First-principles data

Formula, Space group, Case, Theory, Remark, Result, measured
titanium disilicide, P3₂12, -, HSE03, -, "near-Fermi-level density of states (DOS, window half-width ≈ 0.4 eV) 0.333 states/eV per atom", -
PtSnS₄, P3̄m1, "neutral Sn self-interstitial (Snᵢ), 36-atom cell, from the pure elements", PET-OMat-S+D3(BJ) (machine-learned potential), -, ΔE_f 0.8 eV, -
In₄Sr₂Ba₃, P3̄m1, "(101̄1) face, 9.2 Å film", DFT (r2SCAN), -, ⟨d_NN⟩ 3.396 Å; height difference between the highest and lowest nuclei in the film 8.965 Å; separation of the closest pair of atoms 3.201 Å, -
Sn₂Ni₃, C2/m, "As atom occupying a Sn lattice site (As(Sn)) (6-fold site), 1 in 12", r2SCAN-L, -, "near-Fermi-level density of states (DOS, window half-width ≈ 0.4 eV) 0.570 states/eV per atom", -
Ga₃InN₂As₂, P3m1, -, DFT (PBEsol), -, bulk modulus K 88 GPa, -
Al₃NiPt₂Hf₃, P31m, -, r2SCAN-L, -, "near-Fermi-level density of states (DOS, window half-width ≈ 0.4 eV) 0.356 states/eV per atom", -
ZnHgMg₂S₄, P3m1, "(112̄0) face, 9.9 Å film", hybrid DFT (HSE06), -, calculated minimum direct energy gap 2.764 eV, -
ReLi₂Br₆, P3̄1m, "freestanding sheet, 2 layers", r2SCAN+rVV10, not the ground state, net magnetic moment μ 0.3 μB/atom, -
Sc3CoAl5, Amm2, "Ni substituting for Co, 1 in 4", HSEsol, -, "near-Fermi-level density of states (DOS, window half-width ≈ 0.4 eV) 0.330 states/eV per atom", -
InAuNi₂Sb, P3m1, "neutral Ni self-interstitial (Niᵢ), 45-atom cell", hybrid DFT (HSE06), -, "near-Fermi-level density of states (DOS, window half-width ≈ 0.4 eV) 0.321 states/eV per atom", -
B3AlNAs3, Amm2, -, MACE-MPA-0 (machine-learned potential), -, V/N 13 Å^3/atom, -
Ga₂CoTi, Cmcm, "(001) face, 12.3 Å film", DFT (r2SCAN), -, "near-Fermi-level density of states (DOS, window half-width ≈ 0.2 eV) 0.400 states/eV per atom", -
SnHgRbCs, Amm2, "neutral Sn vacancy (V(Sn)) (6-fold site), 32-atom cell", hybrid DFT (HSE06), -, calculated ε(lowest unoccupied) − ε(highest occupied) 0.000 eV, -
Nb₂CSe₂, -, "Si atom occupying a C lattice site (Si(C)) in a sheet, 1 in 9", r2SCAN+SOC, -, "near-Fermi-level density of states (DOS, window half-width ≈ 0.4 eV) 0.202 states/eV per atom", -
silicon, P2₁/m, "(110) face, 9.7 Å film, hydrogen-capped", WC, -, calculated band-gap energy 1.0 eV, "bulk Si (adamantine, Fd-3m): band gap 1.12 eV (300 K)"
Sc2RhGa3, P63/mmc, -, PET-OMat-S (machine-learned potential), -, softest optical mode frequency at q = 0 (negative if unstable) 66.93 cm-1, -
Al₂Y₃, P4/mbm, "neutral Al-on-Y antisite defect (Al(Y)) (4-fold site), 30-atom cell", DFT (r2SCAN), -, average outward movement of the atoms coordinating the defect site 0.107 Å; maximum host-atom displacement 0.178 Å, -
Pd₃K₂Te₄, Fmmm, "(001) face, 13.5 Å film", hybrid DFT (HSE06), -, ⟨d_NN⟩ 2.877 Å; height difference between the highest and lowest nuclei in the film 10.69 Å; separation of the closest pair of atoms 2.614 Å, -
CdZn4Te5, I-4, "neutral Te interstitial, 30-atom cell, from the pure elements", hybrid DFT (HSE06), doubtful: it includes the strain energy of another functional's geometry, ΔE_f 2.5 eV, -
Nb₄Ta₂CN₅, P6̄m2, "Sb atom occupying a N lattice site (Sb(N)) (site 1 of 3), 1 in 20", SCAN+rVV10, doubtful: it includes the strain energy of another functional's geometry, energy of substitution 9.8 eV, -
HfFe₂PbO₆, Pmn2₁, -, MACE-MPA-0 (machine-learned potential), not the ground state, bulk modulus K 160 GPa, -
PtTa, P4/nmm, "(110) face, 14.2 Å film", WC, doubtful: it includes the strain energy of another functional's geometry, surface energy γ 2.2 J/m2, -
Ag6Al, C2/m, "(001) surface, 18.8 Å film", DFT (r2SCAN), -, "near-Fermi-level density of states (DOS, window half-width ≈ 0.2 eV) 0.274 states/eV per atom", -
BaIrIn2, R3m, -, PET-MAD-S 1.6 (machine-learned potential), -, softest optical mode frequency at q = 0 (negative if unstable) 69.05 cm-1, -